Computed values

Task: estimate the DFT (PBEsol) result for platinum replacing cobalt in gamma′-TiCo3 (1 in every 24 substituted).
Answer: electronic DOS in a window of about ±0.4 eV centered on the Fermi energy 1.325 states/eV per atom, spin polarization around the Fermi energy -11.64 %, net spin magnetization integrated over the cell 4.534 μ_B and largest on-site spin moment 0.352 μ_B

Task: estimate the PET-OMat-S (machine-learned potential) result for a neutral sulfur vacancy (next to 4 Cd) in MgCd4S2Se3 in No. 8 (30-atom cell, chemical potentials of the pure elements).
Answer: formation energy E_f 2.66 eV